{"formula": "Br1 Cl1 H2 K4", "sg": "P2/m, no. 10", "xc": "DFT (r2SCAN)", "calculated smallest direct gap [eV]": 4.210}
{"formula": "hexagonal antiperovskite Ba3NBi", "xc": "r2SCAN+SOC", "calculated smallest direct gap [eV]": 0.797}